Simulation summary

Q: What does MS1 give for Ag2BeS4Ti (No. 121)?
A: The E_f is -0.72 eV atom⁻¹.

Q: What does r2SCAN meta-GGA give for GeLa2Ni2P (No. 187)?
A: The theoretical energy band gap is 0.00 eV.